* tetragonal Zr3GeO8(001) with a hexagonal GaN(10-10) overlayer: r²SCAN+rVV10 ideal work of separation 1.44 J m-2, shortest interatomic distance across the interface 1.92 Å, interface dipole Δ -0.22 eV
* 3C-SiC(001) covered by Sc3CoC4: DFT (r2SCAN) interface energy per unit area 1.55 J m-2
* rhombohedral Al2O3(01-12) on top of orthorhombic CaSO4(010): r²SCAN+rVV10 with HSE06 band edges barrier height for holes going from Al2O3 to CaSO4 0.54 eV, barrier height for electrons going from CaSO4 to Al2O3 0.52 eV
* Ge/Si0.59375Ge0.40625 heterojunction, pseudomorphic on Si0.25Ge0.75(001): HSE06 + SOC barrier height for electrons going from Ge to Si0.59375Ge0.40625 -0.390 eV, barrier height for holes going from Ge to Si0.59375Ge0.40625 0.459 eV, calculated band gap Eg of Ge 0.704 eV, calculated band gap Eg of Si0.59375Ge0.40625 0.772 eV
* Si(111) covered by Ti2Ga3: r²SCAN with HSE06 band edges (remark: this method failed its lab check) ΦBn 0.38 eV, ΦBp 0.74 eV
* Ni(111) on O-ended PtCoO2(0001) (delafossite structure): r²SCAN+rVV10 ideal work of separation 3.30 J m-2, work of adhesion (capped at twice the metal surface energy) 3.30 J m-2, contact angle θ 70 degrees, interfacial distance 1.84 Å
* orthorhombic SrCO3(100) on top of α-Cr2O3(0001): r²SCAN+rVV10 with HSE06 band edges barrier height for holes going from SrCO3 to Cr2O3 -1.20 eV, barrier height for electrons going from Cr2O3 to SrCO3 0.65 eV
* tetragonal AgAlS2(101) on top of hexagonal MoS2(0001): r²SCAN+rVV10 with HSE06 band edges barrier height for holes going from AgAlS2 to MoS2 -0.51 eV, barrier height for electrons going from MoS2 to AgAlS2 1.24 eV
* rhombohedral LaCuO2(01-12) with a trigonal Ti2O(0001) overlayer: r²SCAN+rVV10 (remark: this method failed a lab check: work of separation) ideal work of separation 2.94 J m-2
* half-Heusler NbFeSb(110) with an AlB2-type ThNi2(10-10) overlayer: r²SCAN+rVV10 shortest interatomic distance across the interface 2.36 Å, interface dipole Δ 0.73 eV
* YInO3/Ba0.5Sr0.5Sn0.75Ge0.25O3 heterojunction, pseudomorphic on Ba0.5Sr0.5Sn0.75Ge0.25O3(001): a dielectric-dependent hybrid + SOC (remark: this method failed a lab check: barrier for electrons) barrier height for electrons going from YInO3 to Ba0.5Sr0.5Sn0.75Ge0.25O3 -2.135 eV
* PbSn0.5Ti0.5O3/La0.5Bi0.5ScO3 heterojunction, pseudomorphic on KSbO3(001): a dielectric-dependent hybrid + SOC (remark: this method failed a lab check: barrier for electrons) barrier height for electrons going from PbSn0.5Ti0.5O3 to La0.5Bi0.5ScO3 0.636 eV
* tetragonal AlInAs2(100) [zincblende (110)] with a η′-Cu6Sn5(100) overlayer: r²SCAN+rVV10 (remark: this method failed a lab check: work of separation) ideal work of separation 1.23 J m-2
* crystalline NbTaC2 in contact with a-HfSiO4, with 2 interfacial O atoms per nm²: r²SCAN with HSE06 band edges (remark: a learned potential made the glass; doubtful) ΦBp 3.572 eV
* chalcopyrite AgInTe2(110) contacted by β′-NbRu(101): r²SCAN+rVV10 with HSE06 band edges (remark: this method failed a lab check: a barrier's change between two metals on one substrate) ΦBn -0.03 eV, ΦBp 0.82 eV
* P6/mmm HfB2(11-20) on I-42m Cu2ZnGeSe4(001): r²SCAN+rVV10 (remark: this method failed a lab check: work of separation) ideal work of separation 2.17 J m-2